ZrSn2SSe5 [Cm], neutral Sn vacancy (next to 6 Se), 27-atom cell, from the pure elements | SG4 (remark: doubtful: it includes the strain energy of another functional's geometry) | formation energy: 2.82 eV
Ca2Zn4AlGe3 [P-4m2], neutral Ge vacancy (4-fold site), 40-atom cell, from the pure elements | vdW-DF-cx (remark: doubtful: it includes the strain energy of another functional's geometry) | formation energy: 1.38 eV
Mo2NiAl9 [P1, No. 1], neutral Al vacancy (V_Al) (site 4 of 5), 36-atom cell, from the pure elements | r2SCAN+rVV10 (remark: doubtful: it includes the strain energy of another functional's geometry) | formation energy: 1.89 eV
BaPb2Ti3O9 [Pm, No. 6], neutral antisite Ba on the Pb sublattice (Ba_Pb) (site 1 of 2), 30-atom cell, from the pure elements | HSE06 (remark: doubtful: it includes the strain energy of another functional's geometry) | formation energy: -4.32 eV
Hg5SSeTe3 [Cm], neutral S-on-Te antisite (site 2 of 3), 30-atom cell, from the pure elements | vdW-DF-C09 (remark: doubtful: it includes the strain energy of another functional's geometry) | formation energy: -0.43 eV
VP2O7 [P1], neutral O vacancy (site 1 of 4), 40-atom cell, from the pure elements | r2SCAN+D3(BJ)-ATM (remark: doubtful: it includes the strain energy of another functional's geometry) | formation energy: 2.68 eV
CrPd9Cu2 [P4/mmm, No. 123], neutral Pd vacancy (V_Pd) (site 3 of 4), 48-atom cell, from the pure elements | MACE-MPA-0 (machine-learned potential) (remark: not the ground state) | formation energy: 1.30 eV
Ag3Cu2Al [P3m1, No. 156], neutral antisite Al on the Cu sublattice (Al_Cu) (site 2 of 2), 24-atom cell, from the pure elements | r2SCAN (remark: doubtful) | formation energy: -0.74 eV
W3Ge [Pm-3n, No. 223], neutral antisite W on the Ge sublattice (W_Ge), 32-atom cell, W-rich | PBEsol | formation energy: 0.73 eV
Y2Pd6P3 [P31m, No. 157], neutral antisite Y on the Pd sublattice (Y_Pd) (3-fold site), 33-atom cell, from the pure elements | PET-OMAD-S (machine-learned potential) | formation energy: 0.10 eV
LaYRh2Ge4 [C2/m, No. 12], neutral Ge self-interstitial (Ge_i), 32-atom cell, from the pure elements | PBEsol | formation energy: 0.61 eV
La8Bi4SbTe3 [R-3m, No. 166], neutral La vacancy (V_La) (next to 3 Bi and 3 Te), 32-atom cell, from the pure elements | r2SCAN (remark: doubtful) | formation energy: 2.74 eV
CdHgZn2Te4 [Amm2, No. 38], neutral Te self-interstitial (Te_i), 32-atom cell, from the pure elements | r2SCAN+rVV10 | formation energy: 2.12 eV
Hf2TiS4Se2, neutral antisite Se on the S sublattice (Se_S) (next to 2 Hf and 1 Ti) in a sheet, 27-atom cell, from the pure elements | HSE06 (remark: doubtful: it includes the strain energy of another functional's geometry) | formation energy: 0.29 eV
Y4Si3 [I-43d, No. 220], neutral O interstitial defect (O_i), 28-atom cell, Si-rich | SevenNet-0 (machine-learned potential) | formation energy: -3.82 eV
VFeCoGa [F-43m, No. 216], neutral Ga vacancy (Vac_Ga), 32-atom cell, from the pure elements | PBEsol | formation energy: 2.67 eV
FrRb2Br3 [P-3m1], neutral Fr-on-Rb antisite, 24-atom cell, from the pure elements | N12 | formation energy: 0.12 eV
GaAlBN3 [P21], neutral Ga vacancy, 36-atom cell, from the pure elements | LDA (remark: doubtful: it includes the strain energy of another functional's geometry) | formation energy: 6.57 eV
YGe2TaO8 [I-4, No. 82], neutral O vacancy (V_O) (site 1 of 2), 24-atom cell, from the pure elements | vdW-DF-cx (remark: doubtful: it includes the strain energy of another functional's geometry) | formation energy: 3.51 eV
Sc4Ru3Pd [P4/mmm, No. 123], neutral Pd vacancy (V_Pd), 32-atom cell, from the pure elements | OFR2 (remark: doubtful: it includes the strain energy of another functional's geometry) | formation energy: 2.33 eV
ScInN2 [P1], neutral Sc interstitial, 24-atom cell, from the pure elements | r2SCAN | formation energy: 2.13 eV
LiH3N3C3O3Cl [R3m, No. 160], neutral O vacancy (V_O), 28-atom cell, from the pure elements | r2SCAN+D3(BJ) (remark: doubtful: it relaxed to a cell whose proportions differ from the given one's by over 8%) | formation energy: 4.37 eV
Hf4Zr3C7 [R3m, No. 160], neutral C vacancy (V_C) (site 1 of 7), 42-atom cell, from the pure elements | r2SCAN | formation energy: 1.33 eV
Zr3AlO [Cmcm, No. 63], neutral H interstitial defect (H_i), 30-atom cell, from the pure elements | MACE-MPA-0 (machine-learned potential) | formation energy: -0.74 eV
Ca2Zn4In3Ga [P-4m2, No. 115], neutral antisite Ca on the In sublattice (Ca_In) (5-fold site), 30-atom cell, from the pure elements | optPBE-vdW (remark: doubtful: it includes the strain energy of another functional's geometry) | formation energy: 0.25 eV
Ga4BAs5 [R3m, No. 160], neutral antisite Ga on the B sublattice (Ga_B), 70-atom cell, from the pure elements | r2SCAN+D4 (remark: doubtful: it includes the strain energy of another functional's geometry) | formation energy: -2.30 eV
Zr4N [Pm-3m, No. 221], neutral Zr vacancy (V_Zr) (12-fold site), 40-atom cell, N-rich | PET-MAD-S 1.6 (machine-learned potential) | formation energy: 0.76 eV
HgZn5S3Se3 [Pm, No. 6], neutral antisite S on the Se sublattice (S_Se) (site 3 of 3), 24-atom cell, from the pure elements | rVV10 (remark: doubtful: it includes the strain energy of another functional's geometry) | formation energy: -0.53 eV
Pt2S3 [R-3m], neutral S vacancy (site 3 of 3), 40-atom cell, Pt-rich | LDA (remark: doubtful: it includes the strain energy of another functional's geometry) | formation energy: 1.45 eV
Sc4Ag2ZnAl [R-3m, No. 166], neutral Ag vacancy (V_Ag), 32-atom cell, from the pure elements | SevenNet-l3i5 (machine-learned potential) | formation energy: 1.00 eV
WMoO4 [P-6m2, No. 187], neutral Mo vacancy (V_Mo), under +2% of biaxial strain in the (0001) plane, 24-atom cell, from the pure elements | r2SCAN (remark: doubtful: it includes the strain energy of another functional's geometry) | formation energy: 6.04 eV
Pd2AuZn3 [P4/mmm, No. 123], neutral antisite Au on the Pd sublattice (Au_Pd), 24-atom cell, from the pure elements | PBEsol | formation energy: 0.76 eV